DFT results

We ran PBEsol on the (10-10) surface of KBiS2 (P-3m1) (14.0 Å film) and found that its E_vac − E_CBM is 3.55 eV.
When the zirconium tantalum cobalt silicide ZrTaCoSi2 (I-4m2) is calculated with PBEsol, the formation energy per atom is -0.49 eV per atom.